Computed values

[r²SCAN+rVV10] zincblende MgSe (F-43m): ρ = 3.29 g/cm^3, formation energy ΔEcp relative to the most competing phases = 24 meV/atom, atomisation energy per atom = 3.71 eV atom⁻¹; vs experiment: MgSe (phase not stated): density 4.268 g/cm³, cohesive energy 662 kJ/mol (heats of formation)
[r²SCAN+rVV10] Y2CoSi2 (C2/m): ρ = 5.19 g/cm^3, formation energy ΔEcp relative to the most competing phases = 19 meV/atom, atomisation energy per atom = 5.44 eV atom⁻¹, density of states at the Fermi energy = 0.52 per eV per atom
[r²SCAN+rVV10] Hf3GeN (Cmcm): ρ = 12.93 g/cm^3, formation energy ΔEcp relative to the most competing phases = -18 meV/atom, atomisation energy per atom = 7.05 eV atom⁻¹, density of states at the Fermi energy = 0.40 per eV per atom
[r2SCAN] Cu4O3 (I41/amd): ρ = 6.06 g/cm^3, formation energy ΔEcp relative to the most competing phases = 13 meV/atom, atomisation energy per atom = 4.09 eV atom⁻¹; vs experiment: density 6.04 g/cm³ (paramelaconite, tetragonal)
[vdW-DF3-opt2] CuAsTe (Pnma): ρ = 5.92 g/cm^3, formation energy ΔEcp relative to the most competing phases = 20 meV/atom, density of states at the Fermi energy = 0.21 per eV per atom
[optB86b-vdW] AgCu2SbS4 (I-42m): ρ = 4.81 g/cm^3, formation energy ΔEcp relative to the most competing phases = 39 meV/atom
[r2SCAN] Zr4NiGe (P4/mcc): ρ = 7.10 g/cm^3, formation energy ΔEcp relative to the most competing phases = 44 meV/atom, atomisation energy per atom = 5.73 eV atom⁻¹, density of states at the Fermi energy = 0.86 per eV per atom
[r2SCAN] cubic perovskite SrCoO3: ρ = 5.88 g/cm^3, formation energy ΔEcp relative to the most competing phases = 95 meV/atom, atomisation energy per atom = 4.95 eV atom⁻¹, density of states at the Fermi energy = 0.52 per eV per atom; vs experiment: density 5.605 g/cm³ (perovskite, from unit-cell volume)
[r²SCAN+rVV10] rocksalt KCl: ρ = 2.04 g/cm^3, formation energy ΔEcp relative to the most competing phases = -344 meV/atom, atomisation energy per atom = 3.41 eV atom⁻¹; vs experiment: density 2 g/cm³ (sylvite, specific gravity, rounded), cohesive energy 154.6 kcal/mol
[r2SCAN] Ag2ZnSnSeS3 (Cm): ρ = 5.04 g/cm^3, formation energy ΔEcp relative to the most competing phases = 25 meV/atom, atomisation energy per atom = 3.18 eV atom⁻¹
[PBEsol] TiSi2-type TiGe2: ρ = 6.90 g/cm^3, formation energy ΔEcp relative to the most competing phases = -60 meV/atom, density of states at the Fermi energy = 0.36 per eV per atom; vs experiment: density 6.69 g/cm³ (TiSi2 type, X-ray)
[r2SCAN] Ta4Fe4Si7 (I4/mmm): ρ = 9.69 g/cm^3, formation energy ΔEcp relative to the most competing phases = -8 meV/atom, atomisation energy per atom = 6.02 eV atom⁻¹, density of states at the Fermi energy = 0.45 per eV per atom
[r2SCAN] Er2GaTe (Cmcm): ρ = 8.67 g/cm^3, formation energy ΔEcp relative to the most competing phases = 1 meV/atom, density of states at the Fermi energy = 0.58 per eV per atom
[r2SCAN] Sc8As4S3 (C2/m): ρ = 4.15 g/cm^3, formation energy ΔEcp relative to the most competing phases = 39 meV/atom, atomisation energy per atom = 5.19 eV atom⁻¹, density of states at the Fermi energy = 0.47 per eV per atom
[r2SCAN] Mn2Ga3 (P4132), no spin: ρ = 8.29 g/cm^3, atomisation energy per atom = 2.81 eV atom⁻¹, density of states at the Fermi energy = 0.494 per eV per atom
[r²SCAN+rVV10] GeSbTe3 (R-3): ρ = 5.86 g/cm^3, formation energy ΔEcp relative to the most competing phases = -15 meV/atom, atomisation energy per atom = 2.98 eV atom⁻¹
[r2SCAN] Gd2RhIr (Fm-3m): ρ = 12.35 g/cm^3, formation energy ΔEcp relative to the most competing phases = -3 meV/atom, atomisation energy per atom = 5.95 eV atom⁻¹, density of states at the Fermi energy = 0.27 per eV per atom
[r²SCAN+rVV10] Ca2NbN2 (P-3m1): ρ = 4.16 g/cm^3, formation energy ΔEcp relative to the most competing phases = 104 meV/atom, atomisation energy per atom = 5.25 eV atom⁻¹, density of states at the Fermi energy = 0.61 per eV per atom
[PBEsol] BaAgO2 (P4/mmm): ρ = 7.07 g/cm^3, formation energy ΔEcp relative to the most competing phases = 3 meV/atom, density of states at the Fermi energy = 0.15 per eV per atom
[r2SCAN] elpasolite Cs2NaScF6 (Fm-3m): ρ = 4.34 g/cm^3, formation energy ΔEcp relative to the most competing phases = -33 meV/atom, atomisation energy per atom = 4.75 eV atom⁻¹
[r2SCAN] Sr5Ti5O13 (P4/m): ρ = 4.94 g/cm^3, formation energy ΔEcp relative to the most competing phases = 48 meV/atom, atomisation energy per atom = 6.25 eV atom⁻¹, density of states at the Fermi energy = 0.16 per eV per atom
[r²SCAN+rVV10] MnIn2F6 (P-1): ρ = 5.44 g/cm^3, formation energy ΔEcp relative to the most competing phases = -3 meV/atom, atomisation energy per atom = 4.22 eV atom⁻¹
[r²SCAN+rVV10] NaNbO2 (P63/mmc): ρ = 5.69 g/cm^3, formation energy ΔEcp relative to the most competing phases = -101 meV/atom, atomisation energy per atom = 5.92 eV atom⁻¹
[r2SCAN] Cu2TiTe3 (C2/m): ρ = 6.51 g/cm^3, formation energy ΔEcp relative to the most competing phases = -20 meV/atom, atomisation energy per atom = 3.70 eV atom⁻¹, density of states at the Fermi energy = 0.03 per eV per atom
[r²SCAN+U] Li6Fe2O7 (P-1): ρ = 3.25 g/cm^3, formation energy ΔEcp relative to the most competing phases = -4 meV/atom
[PBEsol] Mg2Ir2Ge (Immm): ρ = 9.92 g/cm^3, formation energy ΔEcp relative to the most competing phases = 19 meV/atom, density of states at the Fermi energy = 0.41 per eV per atom
[r2SCAN] Fe3Al2Si3 (P-1): ρ = 5.31 g/cm^3, formation energy ΔEcp relative to the most competing phases = -14 meV/atom, atomisation energy per atom = 4.69 eV atom⁻¹
[r2SCAN] wurtzite BP: ρ = 2.97 g/cm^3, formation energy ΔEcp relative to the most competing phases = 14 meV/atom, atomisation energy per atom = 5.26 eV atom⁻¹; vs experiment: BP (F-43m): cohesive energy 5.04 eV per atom (heats of formation); BP (sphalerite, F-43m): density 2.9 g/cm³ (low-temperature form)
[r²SCAN+rVV10] V5Cr (Cmmm): ρ = 6.58 g/cm^3, formation energy ΔEcp relative to the most competing phases = 14 meV/atom, atomisation energy per atom = 4.72 eV atom⁻¹, density of states at the Fermi energy = 1.26 per eV per atom
[r2SCAN] Zr4MoN4 (I4/m): ρ = 7.49 g/cm^3, formation energy ΔEcp relative to the most competing phases = 154 meV/atom, atomisation energy per atom = 6.86 eV atom⁻¹, density of states at the Fermi energy = 0.19 per eV per atom
[r2SCAN] MnSn2O6 (P4_2/mnm): ρ = 6.44 g/cm^3, formation energy ΔEcp relative to the most competing phases = 44 meV/atom, atomisation energy per atom = 4.82 eV atom⁻¹
[r²SCAN+rVV10] RuAgSn4 (I4/mcm): ρ = 8.97 g/cm^3, formation energy ΔEcp relative to the most competing phases = 38 meV/atom, atomisation energy per atom = 4.03 eV atom⁻¹, density of states at the Fermi energy = 0.38 per eV per atom